| formula | symmetry | system | functional | remark | result |
|---|---|---|---|---|---|
| adsorbed SiH₃N(CH₃)₂ on CoSi(100) (mixed Co/Si termination, CH₂CHCH₂ precoverage 3.4 nm⁻²) | - | lateral cell area: 1.17 nm² | rev-vdW-DF2 | an adsorbed state may be short-lived; it may split as it lands | Bader charge on the adsorbate (net) -0.10 e; work function change upon adsorption, ΔΦ 0.00 eV; highest harmonic vibrational frequency of the adsorbate 3027 1/cm |
| beta-Si3N4 | P63/m | interstitial Rh, charge 0, spin 1/2, about C1 symmetry, nucleus: Si with 4 N at 1.73 to 1.75 Å, 3.18 Å from the atom with the most spin | PBEsol on HSE06 geometries | - | spin-up minus spin-down electron count in the atom's Voronoi cell 0.000 electrons |
| clean AlN(101̄0) | - | C atom (in C6H14N; bonded to 3 H and C; C-C 1.54 Å; one of 2 alike) of the adsorbed product of the step SiH3(NiPr2) → SiH3* + NiPr2*, adsorbate coverage of 1.08 per nm² | r2SCAN ΔSCF on r2SCAN+rVV10 geometries | its lab check passed, but had no case like this; the product may have lower forms | BE(C 1s) relative to E_vac of the surface prior to adsorption (single-line experimental calibration) 289.81 eV |
| the reaction Al(CH3)3Cl* → Al(CH3)2Cl* + CH3* on W(110) | - | - | harmonic transition-state theory on RPBE//rev-vdW-DF2 | - | log10 of the reverse rate constant in s⁻¹ at 300 °C, per site at unit coverages 8.5 |
| GaN | - | Zn–Cd complex (Zn_Ga–Cd_Ga), total magnetic moment 1 μB for q = -1 and 0 μB for q = -2, metastable configuration at q = -2 | HSE06 + one-dimensional multiphonon theory | the pair isn't bound at some charges; from an extrapolated curve; other routes probably dominate; such values missed their lab check badly, and real capture can be far faster | direct multiphonon hole capture cross-section at 300 K, charge state -2 5e-17 cm²; direct multiphonon hole capture cross-section at 150 K, charge state -2 5e-17 cm²; direct multiphonon hole capture cross-section at 450 K, charge state -2 8.5e-17 cm²; direct multiphonon hole capture coefficient at 300 K for the defect in charge state -2 5e-10 cm³/s; thermal activation energy of σp near 300 K, hole capture by the defect in charge state -2 0.02 eV |
| amorphous In-Ga-Zn-O (In:Ga:Zn = 10:1:1) | - | Ga atom (neighbours O at 1.83, 1.85 and 1.87 Å; H at 1.64 Å; nearest metal Ga at 2.98 Å; 1.64 Å from the defect) at an O vacancy holding two H (charge +2; as one H on metal and a hydroxyl; the missing O was bonded to 2 Ga and 1 Zn; nearest metals Ga at 1.8 Å, Zn at 1.9 Å, Ga at 2.8 Å, Ga at 3.2 Å and In at 3.5 Å) | DFT-r2SCAN | not checked against measurements; a learned potential made the glass; without the cell's charged background, about 0.2 eV higher per unit of positive charge; with the core hole its sign may differ | initial-state contribution to the Ga 1s binding energy shift from the average over Ga atoms in the defect-free film 0.15 eV; initial-state Ga 1s core-level shift (CLS) from the same atom's binding energy in the pristine structure 0.23 eV |
| a free-standing (101) film of 8 cation layers cut from polar orthorhombic (Pca21) Hf0.5Zr0.5O2 | - | polar axis c, Hf and Zr in alternate planes, with 3 HF taken up on each face per 37 Å² cell | r2SCAN+rVV10 | not checked against measurements; it may have no barrier to the lower form; sensitive to the arrangement of H; only metastable; the k-mesh can miss a band edge | electron affinity (EA) based on the bulk conduction band edge, on the face with positive polarisation charge 1.49 eV; electron affinity from the bulk CBM at the negative polar surface 3.97 eV |
| hexagonal NbN | P6̄m2 | Cd diffusion by exchange with a vacancy, on the Nb sublattice, in a pair with one Nb vacancy | RPBE on r2SCAN geometries | the same calculation in r2SCAN missed its lab check | extrinsic diffusion activation energy (fixed vacancy concentration) 2.38 eV |
| cubic ordered In₀.₂₅Al₀.₇₅P | P4̄3m | W in an interstitial position, ordered phase of the alloy | DFT-HSE06 | - | dNN(W–P) at q = +3 2.63 Å; dNN(W–Al) at q = +2 2.57 Å; dNN(W–Al) at q = +1 2.55 Å; dNN(W–Al) at q = 0 2.54 Å |
| amorphous In-Ga-Zn-O (In:Ga:Zn = 1:3:6) | - | O atom (bonded to 1 Ga and 3 Zn; to 1 Ga and 2 Zn without the defect; 3.46 Å from the defect) at interstitial H (charge -1; as a hydroxyl; nearest metals Zn at 2.4 Å, Zn at 2.4 Å, Ga at 2.6 Å, In at 2.7 Å and Ga at 3.0 Å) | DFT-r2SCAN | such values missed their lab check; a learned potential made the glass; metals trap two of the electrons, and in HSE06 such forms are almost never as stable as charge +1; includes a lasting rearrangement of the glass; the sign means little, as η is near 1 | ¹⁷O quadrupole coupling C_Q (eQV_zz/h) -2.52 MHz; electric field gradient asymmetry parameter 0.95 |
| amorphous SiO₂ slab carrying 4.1 F atoms per nm² of surface | - | etch step (*O)3SiF + COF2(g) → (*O)2SiF2 + *OCOF (COF2 breaking the Si-O back bond), site: Si, initial bonds: F 1.56 Å, O 1.61 Å, O 1.62 Å, O 1.64 Å, bond broken: 1.64 Å, cell area: 1.45 nm² | HSE06-D3(BJ)//r2SCAN+rVV10 with a ωB97M-V cluster correction | r2SCAN+rVV10 missed its lab check on barriers; one patch of a glass that a learned potential made; one site of one small amorphous model; the surface is metastable, as it has a lower form | ΔE‡ relative to the adsorbed reactants 1.94 eV; transition-state energy relative to the separated reactants 1.62 eV; reverse activation energy 3.24 eV; overall energy barrier (largest rise from any state to a later one) 1.94 eV |
| clean α-Al₂O₃(11̄02) slab | - | Cl atom (bonded to Al of the surface) of reacted SiMe3Cl (split into C3H9Si (on O) and Cl (on Al)), adsorbate coverage of 0.82 per nm² | r2SCAN+rVV10 | other products may be lower | Cl–Al bond length to the surface 2.20 Å; Δz above the uppermost heavy atom of the adsorbate-free surface 2.0 Å |
| Ga vacancy with added H near the interface of amorphous SiO2 on β-Ga2O3(-201) | - | site 2.5 Å deep in the β-Ga₂O₃ layer from interface 1 | DFT-HSE06 | one site in one model | total spin moment in charge state 0 0.00 Bohr magnetons; minimum bond length at the H atom (H–O bond), charge state 0 0.970 Å; IAO-based partial atomic charge on H at total charge 0 0.41 e |
| Hf(NEtMe)4 adsorbed on bare GaAs(110) | - | molecular adsorption, coverage 0.55 nm⁻² | r2SCAN+rVV10 | - | Bader charge on the adsorbate (net, positive for electron loss) 0.06 e; ΔE_vac on adsorption -0.74 eV |
| monoclinic ZrO₂ | P2₁/c | Zr-site Ag, charge 0, spin 1/2, about C1 symmetry, nucleus: Zr with 7 O at 2.08 to 2.18 Å, 2.08 Å from the atom with the most spin | DFT-HSE06 | a lower, rearranged state exists; the isotropic part is numerically unsure by about 3 MHz; the isotropic part lacks core polarization | ⁹¹Zr Fermi contact term A_iso 13.7 MHz |
| gas-phase dissociative electron attachment e⁻ + ScH(OiPr)2 → ScH(OiPr)⁻ + OiPr | - | - | PBE0-D3(BJ)//ωB97X-D3(BJ) | not checked against measurements | thermochemical reaction threshold ΔE(0 K) 4.28 eV |